Simulation summary

## La₆Ba₈H₃₂Se (space group No. 148), Ba-site K
r²SCAN+rVV10, against HSE06's band edges results
defect's donor level, below the conduction-band bottom: 1.50 eV
defect's acceptor level, above the valence-band top: 1.90 eV
defect's deepest level, from the nearer band edge: 1.50 eV

## alumotantite (aluminum orthotantalate), F interstitial
r²SCAN, against HSE06's band edges results
defect's donor level, below the conduction-band bottom: 2.44 eV
defect's acceptor level, above the valence-band top: 2.51 eV
defect's deepest level, from the nearer band edge: 2.44 eV